Calculated properties

| Formula | Symmetry | Theory | Result |
|---|---|---|---|
| La2YCu9 | R-3m | DFT (r2SCAN) | Cu 3d PDOS per atom integrated over occupied states 9.7; Cu 3d-band center vs. EF (occupied states) -3.22 eV |
| K3Mn2SnBr9 | P-3m1 | r2SCAN+U+rVV10 | Sn 5p PDOS per atom integrated over occupied states 1.5; Br 4p PDOS per atom integrated over occupied states 5.6; Br 4p-band center vs. VBM (occupied states) -2.45 eV |
| CaY3Ir8 | R3m | DFT (r2SCAN) | Y 4d PDOS per atom integrated over occupied states 2.1; Y 4d-band center vs. EF (occupied states) -2.94 eV; Ir 5d PDOS per atom integrated over occupied states 8.0; Ir 5d-band center vs. EF (occupied states) -2.95 eV |
| Sr2Pd4In3Bi | P-4m2 | DFT (r2SCAN) | Bi 6s PDOS per atom integrated over occupied states 1.7; Bi 6s-band center vs. EF (occupied states) -11.25 eV; Bi 6p PDOS per atom integrated over occupied states 3.5; Bi 6p-band center vs. EF (occupied states) -3.09 eV |
| Cs2Ge4O7 | P-3m1 | DFT (r2SCAN) | Cs 5p PDOS per atom integrated over occupied states 5.9; Cs 5p-band center vs. VBM (occupied states) -7.43 eV; Ge 4s PDOS per atom integrated over occupied states 1.0; Ge 4s-band center vs. VBM (occupied states) -5.47 eV; Ge 4p PDOS per atom integrated over occupied states 1.2; Ge 4p-band center vs. VBM (occupied states) -3.80 eV |
| Ca3Ce2UAs6 | C2/m | r2SCAN+rVV10 | Ce 5d PDOS per atom integrated over occupied states 2.1; Ce 4f PDOS per atom integrated over occupied states 1.0; Ce 4f-band center vs. EF (occupied states) -0.53 eV; U 6d PDOS per atom integrated over occupied states 2.7; U 5f PDOS per atom integrated over occupied states 2.8; U 5f-band center vs. EF (occupied states) -0.94 eV |
| Sc2Se5O13 | P-1 | r2SCAN+rVV10 | Sc 3d PDOS per atom integrated over occupied states 1.1; Sc 3d-band center vs. VBM (occupied states) -3.39 eV; Se 4p PDOS per atom integrated over occupied states 2.0; Se 4p-band center vs. VBM (occupied states) -4.98 eV; O 2p PDOS per atom integrated over occupied states 4.8; O 2p-band center vs. VBM (occupied states) -2.90 eV |
| CaYbZn4 | Imm2 | DFT (r2SCAN) | Yb 5d PDOS per atom integrated over occupied states 2.7; Yb 5d-band center vs. EF (occupied states) -2.52 eV; Yb 4f PDOS per atom integrated over occupied states 13.8; Yb 4f-band center vs. EF (occupied states) -0.35 eV; Zn 3d PDOS per atom integrated over occupied states 10; Zn 3d-band center vs. EF (occupied states) -7.34 eV |